Within r2SCAN, GaPt₄Ni (No. 65) is found to have an elastic constant (C11) of 318 GPa, an elastic constant (C12) of 195 GPa, an elastic constant (C13) of 208 GPa, an elastic constant (C22) of 300 GPa, an elastic constant (C23) of 202 GPa and an elastic constant (C33) of 311 GPa.
Within r2SCAN+U, MnLi₂Na₂O₄ (No. 12) is found to have an electron mass (along b) of 1.1 m_e, an electron mass (at 14° from c) of 9.4 m_e and an electron mass (at 14° from the normal to the bc plane) of 25 m_e.
Al₇Au₃Ca (No. 167) was studied in r2SCAN, where its unscreened plasma energy of free electrons equals 3.85 eV, its least unscreened plasma energy over polarisations equals 3.17 eV, its lowest plasmon equals 15.23 eV, its sunlight absorbed by an opaque piece equals 40 %, its daylight through a 10 nm film equals 17 % and its width of hyperbolic range equals 0.00 eV.
CdCs₂P₂O₇ (No. 62) was studied in r2SCAN, where its electrons per atom (filled shells, Cs 5p) equals 6.0, its band centre from the valence band top (filled shells, Cs 5p) equals -6.28 eV, its electrons per atom (filled shells, Cd 4d) equals 9.9, its band centre from the valence band top (filled shells, Cd 4d) equals -6.08 eV, its electrons per atom (filled shells, P 3p) equals 1.1 and its band centre from the valence band top (filled shells, P 3p) equals -4.94 eV.
ThPb₃Tl₂Te₆ (No. 12) was studied in r2SCAN+rVV10, where its electrons per atom (filled shells, Tl 6s) equals 1.9, its band centre from the valence band top (filled shells, Tl 6s) equals -4.65 eV, its electrons per atom (filled shells, Tl 6p) equals 1.2, its electrons per atom (filled shells, Pb 6s) equals 2.0, its band centre from the valence band top (filled shells, Pb 6s) equals -7.69 eV and its electrons per atom (filled shells, Pb 6p) equals 1.7.
Al₆GaAuLa₂ (No. 99) was studied in r2SCAN (remark: metallic, and in good metals electrons carry most of the heat), where its bulk over shear modulus equals 1.69, its longitudinal sound speed equals 5.14 km/s, its transverse sound speed equals 2.96 km/s, its mean sound speed equals 3.29 km/s, its Debye temperature equals 356 K and its minimum lattice thermal conductivity equals 0.81 W/(m K).
Within r2SCAN, OsRhLi₂O₆ (No. 146) is found to have a states at Fermi level with spin-orbit coupling of 0.36 per eV per atom and a cohesive energy with spin-orbit coupling of 4.74 eV/atom.
TlSO3F (Pnma) was studied in r2SCAN, where its electrons per atom (filled shells, Tl 6s) equals 1.9, its band centre from the valence band top (filled shells, Tl 6s) equals -1.59 eV, its electrons per atom (filled shells, Tl 6p) equals 0.4, its band centre from the valence band top (filled shells, Tl 6p) equals -3.97 eV, its electrons per atom (filled shells, S 3p) equals 1.3 and its band centre from the valence band top (filled shells, S 3p) equals -6.02 eV.
ordered Ba₀.₅Sr₀.₅V₂N₄ (No. 162) was studied in r2SCAN, where its field gradient Vzz (Ba) equals -1.97 ×10²¹ V/m², its field gradient's asymmetry (Ba) equals 0.00, its quadrupole coupling size (Ba) equals 11.2 MHz, its highest NQR line (Ba) equals 5.61 MHz, its field gradient Vzz (Sr) equals -4.38 ×10²¹ V/m² and its field gradient's asymmetry (Sr) equals 0.00.
Fe₃LiCs₂F₁₂ (No. 166) was studied in r2SCAN+U, where its magnetisation equals 0.21 T.
Within r2SCAN+rVV10, Cs2PbZn2Te4 (C2/m) is found to have an electron mass (along a) of 0.22 m_e, an electron mass (along b) of 0.25 m_e and an electron mass (normal to the ab plane) of 16 m_e.
Within r2SCAN, huntite-type YGa₃B₄O₁₂ is found to have an elastic constant (C11) of 369 GPa, an elastic constant (C12) of 213 GPa, an elastic constant (C13) of 109 GPa, an elastic constant (C33) of 248 GPa, an elastic constant (C44) of 56.9 GPa and an elastic constant (C14) of 20.5 GPa.
Hg₃Se₂S (No. 9) was studied in r2SCAN+rVV10, where its bulk over shear modulus equals 4.41, its longitudinal sound speed equals 3.04 km/s, its transverse sound speed equals 1.27 km/s, its mean sound speed equals 1.43 km/s, its Debye temperature equals 141 K and its minimum lattice thermal conductivity equals 0.34 W/(m K).
Within r2SCAN, PtCaAs (No. 187) is found to have a resistivity times mean free path along worst axis of 122 ×10⁻¹⁶ Ω m².
BaPtGa3 (Cmcm) was studied in r2SCAN, where its mean Bader charge (Ba) equals 1.25 e, its mean Bader charge (Pt) equals -1.29 e and its mean Bader charge (Ga) equals 0.01 e.
Within HSE06, C₂₆H₂₈CdN₄O₈ (No. 2) is found to have a theoretical least direct gap of 3.68 eV and a theoretical band gap with spin-orbit coupling of 3.68 eV.
AgYF₄ (No. 141) was studied in r2SCAN, where its electron density of states mass equals 0.57 m_e, its effective density of conduction states at 300 K equals 1.1e+19 per cm³, its distance to the next conduction band equals 2.14 eV, its hole mass equals 10 m_e, its hole density of states mass equals 9.6 m_e and its effective density of valence states at 300 K equals 7.5e+20 per cm³.
Sn₂In₅Mg (No. 55) was studied in r2SCAN, where its reflectance (450 nm) equals 88 %, its reflectance (550 nm) equals 87 %, its reflectance (633 nm) equals 88 % and its reflectance (650 nm) equals 88 %.
Pt₅Pd₅Fe₂ (No. 12) was studied in r2SCAN, where its magnetisation equals 0.68 T and its spin polarisation at Fermi level equals -20 %.
Within r2SCAN, AlGa₄In (No. 12) is found to have a quadrupole coupling size (Al) of 1.04 MHz and a highest NQR line (Al) of 0.276 MHz.
Sr2Rh3IrSn4 (P-4m2) was studied in r2SCAN, where its field gradient Vzz (Sr) equals 1.35 ×10²¹ V/m², its field gradient's asymmetry (Sr) equals 0.51, its quadrupole coupling size (Sr) equals 9.99 MHz and its highest NQR line (Sr) equals 1.63 MHz.
Within r2SCAN shifted to the HSE06 gap, TlNaSiO₄ (No. 62) is found to have a refractive index at long wavelengths of 1.85, an electronic permittivity of 3.43, a refractive index at 589 nm of 1.90, a birefringence at long wavelengths of 0.068, a birefringence at 589 nm of 0.089 and a Abbe number of 21.
GaFe₂CrC (No. 123) was studied in r2SCAN, where its mean Bader charge (Cr) equals 0.82 e, its mean Bader charge (Fe) equals 0.45 e, its mean Bader charge (Ga) equals -0.15 e and its mean Bader charge (C) equals -1.56 e.
PdLa (No. 62) was studied in r2SCAN, where its permittivity at 633 nm (ε1) equals -1.3 and its permittivity at 633 nm (ε2) equals 20.
Within r2SCAN+rVV10, C₆H₁₁NO (No. 15) is found to have an energy above hull of 86 meV/atom, a cohesive energy of 4.45 eV/atom and a density of 1.23 g/cm³.
CdPt₃ (No. 65) was studied in r2SCAN, where its elastic constant (C11) equals 281 GPa, its elastic constant (C12) equals 203 GPa, its elastic constant (C13) equals 153 GPa, its elastic constant (C22) equals 274 GPa, its elastic constant (C23) equals 180 GPa and its elastic constant (C33) equals 313 GPa.
Zn₄CuZr₅ (No. 123) was studied in r2SCAN, where its volume equals 18.1 Å³ per atom.
Within r2SCAN, Sn₃IrRu₂Mg₃ (No. 189) is found to have a volume of 17.5 Å³ per atom.
Within r2SCAN+rVV10, SnLa₂Sb₄ (No. 115) is found to have a states at Fermi level with spin-orbit coupling of 0.32 per eV per atom.
Within r2SCAN, 151Eu Mössbauer spectroscopy of EuRa₆Cl₂F₁₂ (No. 174) is found to have an isomer shift against EuF3 (Eu) of -15.0 mm/s, a quadrupole coupling (Eu) of 15.25 mm/s, a field gradient Vzz (Eu) of 12.1 ×10²¹ V/m² and a field gradient's asymmetry (Eu) of 0.00.
Zn₃Ag₇ (No. 12) was studied in r2SCAN, where its plasma frequency equals 8.17 eV, its rms Fermi velocity equals 12.6 ×10⁵ m/s, its resistivity times mean free path equals 9.59 ×10⁻¹⁶ Ω m², its lowest plasma frequency equals 7.72 eV, its highest plasma frequency equals 8.39 eV and its resistivity times mean free path along best axis equals 9.13 ×10⁻¹⁶ Ω m².
PuNp₃Rb₄O₁₂ (No. 69) was studied in r2SCAN, where its theoretical band gap with spin-orbit coupling equals 0.32 eV.